B2 LuIr was studied in r²SCAN + Boltzmann transport with electron-phonon scattering (remark: this method missed its lab check; may not be converged), where its phonon-limited resistivity at 295 K equals 3.42 μΩ cm and its electron mean free path at 295 K, as ρλ over the phonon-limited resistivity equals 56.7 nm. D022 Al3Ti (I4/mmm, no. 139) (D022 structure) was studied in r²SCAN + Boltzmann transport (remark: this method missed its lab check), where its phonon-limited resistivity at 295 K (along a) equals 9.16 μΩ cm, its phonon-limited resistivity at 295 K (along c) equals 9.94 μΩ cm and its phonon-limited resistivity at 295 K (averaged over directions) equals 9.41 μΩ cm. B1 ZrC was studied in RPBE + Boltzmann transport with electron-phonon scattering (remark: the same calculation in r2SCAN missed its lab check), where its phonon-limited resistivity at 295 K equals 18.9 μΩ cm and its electron mean free path at 295 K, as ρλ over the phonon-limited resistivity equals 16.6 nm. Within r²SCAN + Boltzmann transport with electron-phonon scattering, tetragonal Hf2Ni (I4/mcm, no. 140) (remark: this method missed its lab check) is found to have a phonon-limited resistivity at 295 K (along a) of 120 μΩ cm, a phonon-limited resistivity at 295 K (along c) of 76.4 μΩ cm, a phonon-limited resistivity at 295 K (from the conductivity's mean over directions) of 101 μΩ cm and an electron mean free path at 295 K, as ρλ over the phonon-limited resistivity of 2.83 nm. epsilon-NiIn (P6/mmm) was studied in r²SCAN + Boltzmann transport with electron-phonon scattering (remark: this method missed its lab check), where its phonon-limited resistivity at 295 K (along a) equals 24.5 μΩ cm, its phonon-limited resistivity at 295 K (along c) equals 3.46 μΩ cm, its phonon-limited resistivity at 295 K (from the conductivity's mean over directions) equals 8.09 μΩ cm and its electron mean free path at 295 K, as ρλ over the phonon-limited resistivity equals 14.7 nm. tetragonal Pd5SnSi (P4/mmm, no. 123) was studied in r²SCAN + Boltzmann transport with electron-phonon scattering (remark: this method missed its lab check), where its phonon-limited resistivity at 295 K (along a) equals 13.7 μΩ cm, its phonon-limited resistivity at 295 K (along c) equals 11.1 μΩ cm, its phonon-limited resistivity at 295 K (from the conductivity's mean over directions) equals 12.7 μΩ cm and its electron mean free path at 295 K, as ρλ over the phonon-limited resistivity equals 23.0 nm. ZrSi2-type LuGe2 was studied in r²SCAN + SOC + Boltzmann transport (remark: the same calculation in r2SCAN missed its lab check), where its phonon-limited resistivity at 295 K (along a) equals 22.6 μΩ cm, its phonon-limited resistivity at 295 K (along b) equals 47.1 μΩ cm, its phonon-limited resistivity at 295 K (along c) equals 16.7 μΩ cm and its phonon-limited resistivity at 295 K (averaged over directions) equals 23.9 μΩ cm. L12 Al3Zr (Pm-3m, no. 221) was studied in RPBE + Boltzmann transport (remark: the same calculation in r2SCAN missed its lab check), where its phonon-limited resistivity at 295 K equals 10.3 μΩ cm, its phonon-limited resistivity at 373 K equals 13.5 μΩ cm and its phonon-limited resistivity at 673 K equals 25.6 μΩ cm. Within r²SCAN + Boltzmann transport, CrB-type ZrAl (Cmcm) (remark: this method missed its lab check) is found to have a phonon-limited resistivity at 295 K (along a) of 18.1 μΩ cm, a phonon-limited resistivity at 295 K (along b) of 46.3 μΩ cm, a phonon-limited resistivity at 295 K (along c) of 39.8 μΩ cm and a phonon-limited resistivity at 295 K (averaged over directions) of 29.4 μΩ cm. Heusler Pd2ScAl (Fm-3m, no. 225) was studied in r²SCAN + Boltzmann transport with electron-phonon scattering (remark: this method missed its lab check; the lattice has imaginary phonons at 295 K in one or more functionals), where its phonon-limited resistivity at 295 K equals 20.9 μΩ cm and its electron mean free path at 295 K, as ρλ over the phonon-limited resistivity equals 4.59 nm. Within RPBE + Boltzmann transport with electron-phonon scattering, γ-TiAl (remark: the same calculation in r2SCAN missed its lab check) is found to have a phonon-limited resistivity at 295 K (along a) of 16.5 μΩ cm, a phonon-limited resistivity at 295 K (along c) of 29.7 μΩ cm, a phonon-limited resistivity at 295 K (from the conductivity's mean over directions) of 19.4 μΩ cm and an electron mean free path at 295 K, as ρλ over the phonon-limited resistivity of 4.62 nm. AlB2-type LuB2 (P6/mmm, no. 191) was studied in RPBE + Boltzmann transport with electron-phonon scattering (remark: the same calculation in r2SCAN missed its lab check), where its phonon-limited resistivity at 295 K (along a) equals 10.0 μΩ cm, its phonon-limited resistivity at 295 K (along c) equals 10.5 μΩ cm, its phonon-limited resistivity at 295 K (from the conductivity's mean over directions) equals 10.2 μΩ cm and its electron mean free path at 295 K, as ρλ over the phonon-limited resistivity equals 10.6 nm. Within r²SCAN + Boltzmann transport with electron-phonon scattering, H-phase Ti2AlN (remark: this method missed its lab check) is found to have a phonon-limited resistivity at 295 K (along a) of 15.8 μΩ cm, a phonon-limited resistivity at 295 K (along c) of 23.8 μΩ cm, a phonon-limited resistivity at 295 K (from the conductivity's mean over directions) of 17.8 μΩ cm and an electron mean free path at 295 K, as ρλ over the phonon-limited resistivity of 7.72 nm. Heusler LiPd2Ge (Fm-3m) was studied in RPBE + Boltzmann transport with electron-phonon scattering (remark: the same calculation in r2SCAN missed its lab check; the lattice has imaginary phonons at 295 K in one or more functionals), where its phonon-limited resistivity at 295 K equals 17.3 μΩ cm and its electron mean free path at 295 K, as ρλ over the phonon-limited resistivity equals 4.75 nm. Heusler MgNi2Sn was studied in PBEsol + Boltzmann transport (remark: the same calculation in r2SCAN missed its lab check), where its phonon-limited resistivity at 295 K equals 8.11 μΩ cm, its phonon-limited resistivity at 373 K equals 10.4 μΩ cm and its phonon-limited resistivity at 673 K equals 18.9 μΩ cm. Within r²SCAN + Boltzmann transport, A15 Mo3Sn (remark: this method missed its lab check) is found to have a phonon-limited resistivity at 295 K of 17.7 μΩ cm, a phonon-limited resistivity at 373 K of 22.9 μΩ cm and a phonon-limited resistivity at 673 K of 42.5 μΩ cm. Within RPBE + Boltzmann transport with electron-phonon scattering, cubic LiPtGa2 (Fm-3m, no. 225) (remark: the same calculation in r2SCAN missed its lab check) is found to have a phonon-limited resistivity at 295 K of 11.1 μΩ cm and an electron mean free path at 295 K, as ρλ over the phonon-limited resistivity of 10.3 nm. tetragonal Ni2B (I4/mcm, no. 140) was studied in r²SCAN + Boltzmann transport with electron-phonon scattering (remark: this method missed its lab check), where its phonon-limited resistivity at 295 K (along a) equals 9.47 μΩ cm, its phonon-limited resistivity at 295 K (along c) equals 6.06 μΩ cm, its phonon-limited resistivity at 295 K (from the conductivity's mean over directions) equals 7.98 μΩ cm and its electron mean free path at 295 K, as ρλ over the phonon-limited resistivity equals 9.70 nm. L1₁-ordered PtCu was studied in RPBE + Boltzmann transport with electron-phonon scattering (remark: the same calculation in r2SCAN missed its lab check), where its phonon-limited resistivity at 295 K (along a) equals 3.23 μΩ cm, its phonon-limited resistivity at 295 K (along c) equals 4.97 μΩ cm, its phonon-limited resistivity at 295 K (from the conductivity's mean over directions) equals 3.65 μΩ cm and its electron mean free path at 295 K, as ρλ over the phonon-limited resistivity equals 24.6 nm. hexagonal CaCu5 (P6/mmm, no. 191) was studied in RPBE + Boltzmann transport (remark: the same calculation in r2SCAN missed its lab check), where its phonon-limited resistivity at 295 K (along a) equals 7.78 μΩ cm, its phonon-limited resistivity at 295 K (along c) equals 3.74 μΩ cm and its phonon-limited resistivity at 295 K (averaged over directions) equals 5.72 μΩ cm. WC-type NbN was studied in PBEsol + Boltzmann transport with electron-phonon scattering (remark: the same calculation in r2SCAN missed its lab check), where its phonon-limited resistivity at 295 K (along a) equals 27.0 μΩ cm, its phonon-limited resistivity at 295 K (along c) equals 37.7 μΩ cm, its phonon-limited resistivity at 295 K (from the conductivity's mean over directions) equals 29.8 μΩ cm and its electron mean free path at 295 K, as ρλ over the phonon-limited resistivity equals 18.8 nm. Heusler MgNi2In was studied in RPBE + Boltzmann transport with electron-phonon scattering (remark: the same calculation in r2SCAN missed its lab check), where its phonon-limited resistivity at 295 K equals 7.09 μΩ cm and its electron mean free path at 295 K, as ρλ over the phonon-limited resistivity equals 11.1 nm. bcc Nb was studied in RPBE + Boltzmann transport (remark: the phonons aren't converged; the mean free path is too short for Boltzmann transport to be reliable), where its phonon-limited resistivity at 295 K equals 17.6 μΩ cm, its phonon-limited resistivity at 373 K equals 22.6 μΩ cm and its phonon-limited resistivity at 673 K equals 40.5 μΩ cm. tetragonal LuNi2Ge2 (I4/mmm, no. 139) was studied in PBEsol + Boltzmann transport (remark: the same calculation in r2SCAN missed its lab check), where its phonon-limited resistivity at 295 K (along a) equals 30.4 μΩ cm, its phonon-limited resistivity at 295 K (along c) equals 15.5 μΩ cm and its phonon-limited resistivity at 295 K (averaged over directions) equals 23.0 μΩ cm.